Calculated properties

With optPBE-vdW, we obtain for TiHf2NbC4 (space group Pmm2, orthorhombic) an energy of formation of -0.94 eV/atom. Calculations on FeVF6 (space group Fm-3m, cubic) with PBEsol+SOC (remark: not the ground state; doubtful: the cells may be in different spin or electronic states, so their differences needn't come from the stated change) yield a net moment of 0.75 μB/atom. With DFT (r2SCAN), we obtain for Ba3Sn2O7 (space group Cmmm, orthorhombic) a lattice constant a of 4.161 Å, a lattice constant b of 22.30 Å, a lattice constant c of 4.072 Å, a density of 6.691 g/cm³ and a mean distance to the nearest neighbour of 2.252 Å. Calculations on Hg2ZnSeTe2 (space group Imm2) (at 3 GPa) with hybrid DFT (HSE06) yield a calculated band gap of 0.50 eV.